wolframite-type MgWO4 (P2/c), Ce_Mg | r2SCAN with HSE06 band edges (remark: further charges may be stable) | unpaired electron count at charge +2: 0.00 | unpaired electron count at charge +1: 1 | unpaired electron count at charge 0: 2
Mg2CdZn2Te5 (I-4m2), Li on Mg's site | HSE06 (remark: further charges may be stable) | (0/−1) CTL above the VBM: 0.12 eV | (0/−1) CTL below the CBM: 2.21 eV
h-BN (P63/mmc), Mg on B's site next to a vacancy of B | r2SCAN (remark: Mg_B–v_B(-3) may not be converged; Mg_B–v_B can rearrange into a lower defect; v_B can rearrange into a lower defect) | binding energy for Mg_B⁻¹ + V_B⁻² -> (Mg_B-V_B)⁻³ (energy cost of separating the pair): 0.83 eV
Ge3TeSe2 (P3m1), As_Ge, Wyckoff position 1b at (1/3, 2/3, 0.32), growth conditions that minimize the defect formation energy | r2SCAN+rVV10 with HSE06 band edges (remark: further charges may be stable) | defect formation enthalpy with the Fermi energy at midgap: 0.58 eV